{"compound": "a-InGaZnO4 (cooling rate 270 K/ps)", "system": "O atom (bonded to 3 In; 2.93 Å from the defect) at an O vacancy holding two H (charge +2; as one H on metal and a hydroxyl; the missing O was bonded to 1 In, 1 Ga and 2 Zn; nearest metals Ga at 1.8 Å, In at 2.1 Å, Zn at 2.4 Å, Zn at 2.5 Å and In at 3.5 Å)", "method": "r²SCAN", "remark": "such values missed their lab check; a learned potential made the glass", "¹⁷O quadrupolar coupling constant C_Q [MHz]": 4.77, "electric-field-gradient (EFG) asymmetry η": 0.44}